First-principles data

According to HSE06+D3, HfSnS3 (Pnma) has a formation energy of -1.3 eV/atom.
At the DFT-r2SCAN level, Ca3La2Sb3O14 (C2/m) shows a formation energy of -2.6 eV/atom.